DFT results

formula	system	functional	remark	result
a free-standing (010) film of 4 cation layers cut from polar orthorhombic (Pca21) ZrO2	polar axis c, with 2 × (O replaced by 2 F) on each face per 27 Å² cell	r²SCAN+rVV10	not checked against measurements; the bare film is only metastable; it may have no barrier to the lower form; only metastable	oxygen-to-fluorine substitution energy of the bare film per O replaced by 2 F (reactant HF, byproduct H₂O, negative if favorable) -2.562 eV; IP − IP_bare (each from the bulk valence band edge and averaged over both faces) 1.23 eV
slab model of the orthorhombic Pca21 Hf₀.₅Zr₀.₅O₂ (010) surface (free-standing, 6 cation layers)	polar axis along c, alternating Hf and Zr planes, 2 HCl adsorbed per 27 Å² surface cell on each side	r²SCAN+rVV10	not checked against measurements; the bare film is only metastable	energy of adsorption on the initially bare film, per HCl (negative when energetically favoured) -2.060 eV